First-principles data

r2SCAN meta-GGA run on TiMo3Se3Te5 [P1], S_Se (next to 1 Mo and 2 Ti), 1 in 6 finished: density of states within about 0.4 eV of the Fermi level = 0.422 states/eV per atom
DFT (PBEsol) run on Au6Ag5Cu [Immm], Cu_Ag^0 (site 1 of 3), 36-atom cell finished: density of states within about 0.4 eV of the Fermi level = 0.270 states/eV per atom
HSE06 hybrid DFT run on Au [Fm-3m], Li_Au, 1 in 27 (remark: doubtful) finished: density of states within about 0.4 eV of the Fermi level = 0.246 states/eV per atom
DFT (PBEsol) run on AuCu2SiS4 [I-42m], neutral Si vacancy, 32-atom cell (remark: doubtful: the average over energy may be far from the value at the Fermi level itself, and can even change the other way) finished: density of states within about 0.4 eV of the Fermi level = 0.569 states/eV per atom